DFT results

Crystal & Space group & System & Theory & Calculated minimum vertical band gap [eV] \\
\hline
Bi₂O₆Te & Ccce & lattice parameters set to Bi₂SeO₆ values & r2SCAN meta-GGA & 1.752 \\